Relaxed structures from a DFT study of Na on Ga's site at the perfect basal screw dislocation in GaN (P63mc)

They can include metastable forms and reference structures, such as a clean host or a free molecule. Learned potentials proposed many of the starting structures, and made any amorphous part.

The defect in the perfect supercell (Ga287N288Na, charge +1, net moment 3 μB), relaxed in r2SCAN:
576
Lattice="16.5425 -15.5511 0 16.5425 15.5511 0 0 0 12.7345" pbc="T T T"
N 18.381 -13.346 -0.001
Ga 14.695 -12.954 0
N 14.703 -11.005 0
N 20.232 -10.987 0
Ga 12.861 -10.368 0
Ga 18.381 -10.371 0
N 12.867 -8.417 0
N 18.381 -8.419 0
N 23.894 -8.417 0
Ga 9.192 -7.782 0
Ga 14.702 -7.773 0
Ga 20.218 -7.775 0
N 9.193 -5.828 0
N 14.706 -5.824 0
N 20.218 -5.825 0
N 25.731 -5.827 0
Ga 7.357 -5.194 0
Ga 12.867 -5.187 0
Ga 18.381 -5.184 0
Ga 23.893 -5.186 0
N 7.355 -3.237 0
N 12.868 -3.235 0
N 18.38 -3.233 0
N 23.892 -3.234 0
N 29.403 -3.237 0
Ga 3.709 -2.642 0
Ga 9.197 -2.6 0
Ga 14.707 -2.595 0
Ga 20.218 -2.594 0
Ga 25.728 -2.597 0
N 3.95 -0.729 0
N 9.199 -0.645 0
N 14.707 -0.643 0
N 20.218 -0.642 0
N 25.728 -0.644 0
N 31.237 -0.645 0
Na 1.844 -0.042 0
Ga 7.367 -0.006 0
Ga 12.871 -0.004 0
Ga 18.38 -0.003 0
Ga 23.89 -0.004 0
Ga 29.39 -0.004 0
N 7.355 1.947 0
N 12.867 1.948 0
N 18.38 1.95 0
N 23.893 1.949 0
N 29.406 1.948 0
Ga 3.721 2.612 0
Ga 9.197 2.588 0
Ga 14.706 2.587 0
Ga 20.218 2.587 0
Ga 25.729 2.587 0
N 9.191 4.54 0
N 14.704 4.541 0
N 20.219 4.541 0
N 25.733 4.54 0
Ga 7.356 5.183 0
Ga 12.866 5.176 0
Ga 18.381 5.176 0
Ga 23.895 5.176 0
N 12.863 7.129 0
N 18.381 7.133 0
N 23.897 7.13 0
Ga 9.19 7.771 0
Ga 14.701 7.761 0
Ga 20.219 7.766 0
N 14.698 9.714 0
N 20.219 9.727 0
Ga 12.86 10.358 0
Ga 18.381 10.358 0
N 18.382 12.346 0
Ga 14.695 12.945 0
N 15.614 -13.598 1.594
Ga 17.438 -12.938 1.628
N 11.947 -11.01 1.592
N 17.454 -10.987 1.603
Ga 15.611 -10.359 1.595
Ga 21.147 -10.359 1.6
N 10.111 -8.419 1.592
N 15.622 -8.412 1.592
N 21.138 -8.412 1.593
Ga 11.947 -7.779 1.592
Ga 17.462 -7.775 1.591
Ga 22.978 -7.775 1.592
N 6.439 -5.832 1.592
N 11.95 -5.827 1.592
N 17.462 -5.825 1.591
N 22.975 -5.825 1.592
Ga 10.112 -5.19 1.592
Ga 15.624 -5.185 1.592
Ga 21.137 -5.185 1.591
Ga 26.648 -5.19 1.592
N 4.606 -3.254 1.605
N 10.112 -3.236 1.592
N 15.624 -3.234 1.592
N 21.136 -3.234 1.592
N 26.647 -3.236 1.592
Ga 6.444 -2.606 1.596
Ga 11.951 -2.597 1.592
Ga 17.462 -2.594 1.592
Ga 22.973 -2.595 1.592
Ga 28.482 -2.6 1.593
N 6.467 -0.649 1.605
N 11.952 -0.644 1.592
N 17.462 -0.642 1.592
N 22.973 -0.643 1.592
N 28.481 -0.645 1.592
Ga 4.639 0.008 1.63
Ga 10.118 -0.005 1.593
Ga 15.625 -0.004 1.592
Ga 21.136 -0.004 1.592
Ga 26.642 -0.005 1.591
Ga 32.111 0.007 1.606
N 10.111 1.948 1.592
N 15.624 1.949 1.592
N 21.137 1.949 1.592
N 26.649 1.948 1.592
N 4.604 1.953 1.598
Ga 6.45 2.593 1.596
Ga 11.951 2.587 1.592
Ga 17.462 2.587 1.592
Ga 22.974 2.587 1.592
Ga 28.483 2.59 1.592
N 6.437 4.542 1.593
N 11.947 4.539 1.592
N 17.462 4.541 1.591
N 22.976 4.54 1.592
Ga 10.111 5.179 1.592
Ga 15.624 5.176 1.592
Ga 21.138 5.176 1.591
Ga 26.65 5.179 1.592
N 10.107 7.132 1.592
N 15.623 7.132 1.592
N 21.139 7.132 1.591
Ga 11.945 7.768 1.592
Ga 17.461 7.766 1.591
Ga 22.98 7.764 1.592
N 11.944 9.722 1.592
N 17.461 9.727 1.591
Ga 15.613 10.344 1.592
Ga 21.145 10.343 1.599
N 15.607 12.297 1.592
Ga 17.445 12.911 1.617
N 0.784 -0.728 1.819
N 18.383 -13.598 3.19
Ga 14.691 -12.958 3.192
N 14.701 -11.009 3.186
N 20.219 -11.005 3.184
Ga 12.861 -10.369 3.185
Ga 18.384 -10.358 3.193
N 12.867 -8.418 3.184
N 18.381 -8.412 3.185
N 23.894 -8.418 3.184
Ga 9.192 -7.782 3.184
Ga 14.703 -7.775 3.186
Ga 20.22 -7.772 3.186
N 9.194 -5.829 3.184
N 14.706 -5.825 3.184
N 20.218 -5.823 3.184
N 25.73 -5.827 3.184
Ga 7.358 -5.194 3.185
Ga 12.868 -5.187 3.184
Ga 18.38 -5.184 3.184
Ga 23.893 -5.187 3.184
N 7.359 -3.239 3.187
N 12.869 -3.235 3.184
N 18.38 -3.233 3.183
N 23.892 -3.235 3.184
N 29.402 -3.239 3.185
Ga 3.681 -2.607 3.187
Ga 9.198 -2.6 3.185
Ga 14.707 -2.595 3.184
Ga 20.218 -2.594 3.183
Ga 25.728 -2.597 3.184
N 3.681 -0.645 3.188
N 9.203 -0.646 3.187
N 14.707 -0.643 3.184
N 20.218 -0.642 3.183
N 25.728 -0.644 3.184
N 31.216 -0.649 3.202
Ga 1.852 0.007 3.228
Ga 7.375 -0.002 3.199
Ga 12.871 -0.004 3.184
Ga 18.38 -0.003 3.183
Ga 23.89 -0.005 3.184
Ga 29.381 -0.002 3.189
N 7.358 1.949 3.188
N 12.867 1.948 3.184
N 18.38 1.949 3.183
N 23.893 1.948 3.183
N 29.402 1.949 3.185
Ga 3.681 2.598 3.188
Ga 9.198 2.589 3.185
Ga 14.706 2.587 3.183
Ga 20.218 2.587 3.183
Ga 25.729 2.587 3.184
N 9.192 4.541 3.184
N 14.704 4.54 3.184
N 20.219 4.541 3.183
N 25.733 4.54 3.184
Ga 7.357 5.182 3.186
Ga 12.866 5.177 3.184
Ga 18.38 5.176 3.183
Ga 23.895 5.177 3.184
N 12.864 7.131 3.184
N 18.38 7.132 3.183
N 23.897 7.13 3.184
Ga 9.19 7.771 3.184
Ga 14.702 7.764 3.185
Ga 20.221 7.76 3.186
N 14.7 9.719 3.186
N 20.222 9.714 3.187
Ga 18.385 10.343 3.19
Ga 12.861 10.357 3.184
N 18.389 12.297 3.195
Ga 14.694 12.946 3.187
N 15.623 -13.605 4.775
Ga 17.457 -12.956 4.783
N 11.946 -11.011 4.776
N 17.461 -11.008 4.777
Ga 15.621 -10.367 4.777
Ga 21.141 -10.366 4.778
N 10.111 -8.419 4.776
N 15.624 -8.417 4.776
N 21.137 -8.416 4.776
Ga 11.948 -7.779 4.776
Ga 17.46 -7.774 4.777
Ga 22.976 -7.777 4.776
N 6.436 -5.829 4.776
N 11.95 -5.827 4.776
N 17.462 -5.824 4.776
N 22.974 -5.826 4.775
Ga 10.113 -5.19 4.776
Ga 15.624 -5.185 4.776
Ga 21.137 -5.185 4.776
Ga 26.648 -5.19 4.776
N 4.6 -3.238 4.777
N 10.114 -3.237 4.776
N 15.625 -3.233 4.775
N 21.136 -3.234 4.775
N 26.647 -3.237 4.776
Ga 6.44 -2.601 4.777
Ga 11.952 -2.597 4.776
Ga 17.462 -2.594 4.775
Ga 22.973 -2.596 4.775
Ga 28.482 -2.601 4.777
N 0.913 -0.65 4.799
N 6.44 -0.646 4.777
N 11.954 -0.644 4.776
N 17.463 -0.642 4.775
N 22.973 -0.643 4.775
N 28.479 -0.647 4.78
Ga 4.608 -0.004 4.783
Ga 10.12 -0.004 4.779
Ga 15.626 -0.004 4.775
Ga 21.135 -0.004 4.775
Ga 26.64 -0.005 4.777
Ga 32.157 -0.006 4.78
N 4.598 1.948 4.775
N 10.113 1.948 4.777
N 15.624 1.949 4.775
N 21.137 1.949 4.775
N 26.648 1.948 4.776
Ga 6.439 2.591 4.777
Ga 11.951 2.587 4.776
Ga 17.462 2.586 4.775
Ga 22.974 2.586 4.775
Ga 28.482 2.589 4.778
N 6.434 4.541 4.776
N 11.948 4.54 4.776
N 17.462 4.54 4.775
N 22.976 4.539 4.776
Ga 10.111 5.179 4.776
Ga 15.623 5.176 4.776
Ga 21.138 5.175 4.776
Ga 26.65 5.179 4.776
N 10.108 7.132 4.776
N 15.622 7.13 4.776
N 21.14 7.129 4.777
Ga 11.946 7.769 4.776
Ga 17.46 7.763 4.777
Ga 22.978 7.767 4.776
N 11.944 9.722 4.776
N 17.459 9.718 4.778
Ga 15.621 10.356 4.776
Ga 21.142 10.356 4.777
N 15.623 12.313 4.775
Ga 17.461 12.944 4.78
N 18.385 -13.601 6.367
Ga 14.699 -12.963 6.367
N 14.704 -11.012 6.367
N 20.219 -11.008 6.367
Ga 12.864 -10.37 6.367
Ga 18.382 -10.365 6.367
N 12.868 -8.419 6.367
N 18.381 -8.416 6.367
N 23.894 -8.418 6.367
Ga 9.192 -7.782 6.367
Ga 14.704 -7.777 6.367
Ga 20.219 -7.775 6.367
N 9.193 -5.828 6.367
N 14.706 -5.826 6.367
N 20.218 -5.825 6.367
N 25.73 -5.828 6.367
Ga 7.357 -5.192 6.367
Ga 12.869 -5.188 6.367
Ga 18.381 -5.184 6.367
Ga 23.892 -5.187 6.367
N 7.357 -3.237 6.367
N 12.869 -3.235 6.367
N 18.38 -3.233 6.367
N 23.891 -3.235 6.367
N 29.406 -3.237 6.367
Ga 3.68 -2.603 6.367
Ga 9.196 -2.599 6.367
Ga 14.707 -2.595 6.367
Ga 20.218 -2.594 6.367
Ga 25.727 -2.598 6.367
N 3.681 -0.646 6.367
N 9.196 -0.645 6.367
N 14.708 -0.643 6.367
N 20.218 -0.642 6.367
N 25.726 -0.645 6.367
N 31.239 -0.647 6.367
Ga 1.85 0.001 6.367
Ga 7.362 -0.005 6.367
Ga 12.873 -0.004 6.367
Ga 18.38 -0.004 6.367
Ga 23.888 -0.005 6.367
Ga 29.399 -0.005 6.367
N 7.355 1.948 6.367
N 12.868 1.948 6.367
N 18.38 1.949 6.367
N 23.892 1.948 6.367
N 29.406 1.947 6.367
Ga 3.681 2.593 6.367
Ga 9.195 2.588 6.367
Ga 14.707 2.586 6.367
Ga 20.218 2.586 6.367
Ga 25.728 2.588 6.367
N 9.191 4.54 6.367
N 14.704 4.539 6.367
N 20.219 4.539 6.367
N 25.732 4.54 6.367
Ga 7.355 5.182 6.367
Ga 12.867 5.178 6.367
Ga 18.381 5.175 6.367
Ga 23.894 5.177 6.367
N 12.865 7.131 6.367
N 18.382 7.13 6.367
N 23.897 7.131 6.367
Ga 9.19 7.771 6.367
Ga 14.703 7.767 6.367
Ga 20.22 7.765 6.367
N 14.702 9.723 6.367
N 20.22 9.721 6.367
Ga 12.863 10.359 6.367
Ga 18.382 10.354 6.367
N 18.384 12.31 6.367
Ga 14.699 12.949 6.367
N 0.912 -0.65 7.935
N 15.623 -13.605 7.959
Ga 17.457 -12.956 7.95
N 11.946 -11.011 7.958
N 17.461 -11.008 7.957
Ga 15.621 -10.367 7.957
Ga 21.142 -10.366 7.956
N 10.111 -8.419 7.959
N 15.624 -8.417 7.959
N 21.137 -8.416 7.959
Ga 11.948 -7.779 7.958
Ga 17.46 -7.773 7.957
Ga 22.976 -7.777 7.959
N 6.436 -5.829 7.958
N 11.95 -5.827 7.959
N 17.462 -5.824 7.959
N 22.974 -5.826 7.959
Ga 10.113 -5.19 7.958
Ga 15.624 -5.185 7.959
Ga 21.137 -5.185 7.958
Ga 26.648 -5.19 7.959
N 4.6 -3.238 7.957
N 10.114 -3.237 7.958
N 15.625 -3.233 7.959
N 21.136 -3.234 7.959
N 26.647 -3.237 7.959
Ga 6.44 -2.601 7.957
Ga 11.952 -2.597 7.958
Ga 17.462 -2.594 7.959
Ga 22.973 -2.596 7.959
Ga 28.482 -2.601 7.957
N 6.44 -0.646 7.957
N 11.953 -0.644 7.958
N 17.463 -0.642 7.959
N 22.973 -0.643 7.959
N 28.479 -0.647 7.954
Ga 4.608 -0.004 7.951
Ga 10.12 -0.004 7.955
Ga 15.626 -0.004 7.959
Ga 21.135 -0.004 7.959
Ga 26.64 -0.005 7.957
Ga 32.157 -0.006 7.954
N 4.598 1.948 7.959
N 10.113 1.948 7.958
N 15.624 1.949 7.959
N 21.137 1.949 7.959
N 26.648 1.948 7.958
Ga 6.439 2.591 7.957
Ga 11.951 2.587 7.958
Ga 17.462 2.586 7.959
Ga 22.974 2.586 7.959
Ga 28.482 2.589 7.957
N 6.434 4.541 7.959
N 11.948 4.54 7.959
N 17.462 4.54 7.959
N 22.976 4.539 7.959
Ga 10.111 5.179 7.958
Ga 15.623 5.176 7.959
Ga 21.138 5.175 7.958
Ga 26.65 5.179 7.958
N 10.108 7.132 7.959
N 15.622 7.13 7.958
N 21.14 7.129 7.958
Ga 11.946 7.769 7.959
Ga 17.46 7.763 7.958
Ga 22.978 7.767 7.958
N 11.944 9.722 7.958
N 17.459 9.718 7.957
Ga 15.621 10.356 7.958
Ga 21.142 10.356 7.957
N 15.623 12.313 7.96
Ga 17.46 12.943 7.955
N 18.383 -13.598 9.544
Ga 14.691 -12.958 9.542
N 14.701 -11.009 9.549
Ga 12.861 -10.369 9.549
Ga 18.384 -10.358 9.541
N 18.381 -8.412 9.549
Ga 14.703 -7.775 9.549
Ga 20.22 -7.772 9.549
Ga 7.358 -5.194 9.549
N 7.359 -3.239 9.548
N 29.402 -3.239 9.55
Ga 3.681 -2.607 9.547
Ga 9.198 -2.6 9.549
N 3.681 -0.645 9.546
N 9.203 -0.646 9.548
N 31.216 -0.649 9.532
Ga 1.853 0.008 9.505
Ga 7.375 -0.002 9.535
Ga 29.381 -0.002 9.545
N 7.358 1.949 9.547
N 29.402 1.949 9.549
Ga 3.681 2.598 9.546
Ga 9.198 2.589 9.549
Ga 7.357 5.183 9.548
Ga 14.702 7.764 9.549
Ga 20.221 7.76 9.549
N 14.7 9.719 9.548
N 20.222 9.714 9.547
Ga 18.385 10.343 9.544
N 18.389 12.297 9.539
Ga 14.694 12.945 9.548
N 20.219 -11.005 9.55
N 12.867 -8.418 9.55
N 23.894 -8.418 9.55
Ga 9.192 -7.782 9.55
N 9.194 -5.829 9.55
N 14.706 -5.825 9.55
N 20.218 -5.823 9.551
N 25.73 -5.827 9.551
Ga 12.868 -5.187 9.551
Ga 18.38 -5.184 9.551
Ga 23.893 -5.187 9.55
N 12.869 -3.235 9.551
N 18.38 -3.233 9.551
N 23.892 -3.235 9.551
Ga 14.707 -2.595 9.551
Ga 20.218 -2.594 9.551
Ga 25.728 -2.597 9.55
N 14.707 -0.643 9.551
N 20.218 -0.642 9.551
N 25.728 -0.644 9.55
Ga 12.871 -0.004 9.551
Ga 18.38 -0.003 9.551
Ga 23.89 -0.005 9.551
N 12.867 1.948 9.551
N 18.38 1.95 9.551
N 23.893 1.948 9.551
Ga 14.706 2.587 9.551
Ga 20.218 2.587 9.551
Ga 25.729 2.587 9.551
N 9.192 4.541 9.55
N 14.704 4.54 9.551
N 20.219 4.541 9.551
N 25.733 4.54 9.551
Ga 12.866 5.177 9.551
Ga 18.38 5.176 9.551
Ga 23.895 5.177 9.55
N 12.864 7.131 9.551
N 18.38 7.132 9.551
N 23.897 7.13 9.55
Ga 9.19 7.771 9.55
Ga 12.861 10.357 9.55
N 0.783 -0.728 10.914
N 15.614 -13.598 11.14
Ga 17.438 -12.938 11.106
N 11.947 -11.01 11.142
N 17.454 -10.987 11.131
Ga 15.611 -10.359 11.14
Ga 21.147 -10.359 11.134
N 10.111 -8.419 11.143
N 15.622 -8.412 11.142
N 21.138 -8.412 11.141
Ga 11.947 -7.779 11.142
Ga 17.462 -7.775 11.143
Ga 22.978 -7.775 11.142
N 6.439 -5.832 11.142
N 11.95 -5.827 11.143
N 17.462 -5.825 11.143
N 22.975 -5.825 11.143
Ga 10.112 -5.19 11.142
Ga 15.624 -5.185 11.142
Ga 21.137 -5.185 11.143
Ga 26.648 -5.19 11.142
N 4.606 -3.254 11.129
N 10.112 -3.236 11.143
N 15.624 -3.234 11.143
N 21.136 -3.234 11.143
N 26.647 -3.236 11.143
Ga 6.444 -2.606 11.139
Ga 11.951 -2.597 11.143
Ga 17.462 -2.594 11.143
Ga 22.973 -2.595 11.143
Ga 28.482 -2.6 11.142
N 6.467 -0.649 11.13
N 11.952 -0.644 11.143
N 17.462 -0.642 11.143
N 22.973 -0.643 11.143
N 28.482 -0.645 11.142
Ga 4.639 0.008 11.104
Ga 10.118 -0.005 11.142
Ga 15.625 -0.004 11.143
Ga 21.136 -0.004 11.143
Ga 26.642 -0.005 11.143
Ga 32.11 0.007 11.129
N 10.111 1.948 11.142
N 15.624 1.949 11.143
N 21.137 1.949 11.143
N 26.649 1.948 11.143
N 4.604 1.953 11.136
Ga 6.45 2.593 11.139
Ga 11.951 2.587 11.142
Ga 17.462 2.587 11.143
Ga 22.974 2.587 11.143
Ga 28.483 2.59 11.143
N 6.437 4.542 11.141
N 11.947 4.539 11.142
N 17.462 4.541 11.143
N 22.976 4.54 11.143
Ga 10.111 5.179 11.143
Ga 15.624 5.176 11.142
Ga 21.138 5.176 11.143
Ga 26.65 5.179 11.142
N 10.107 7.132 11.143
N 15.623 7.132 11.142
N 21.139 7.132 11.143
Ga 11.945 7.768 11.143
Ga 17.461 7.766 11.143
Ga 22.98 7.764 11.143
N 11.944 9.722 11.142
N 17.461 9.727 11.144
Ga 15.613 10.344 11.142
Ga 21.145 10.343 11.136
N 15.607 12.297 11.143
Ga 17.445 12.91 11.118
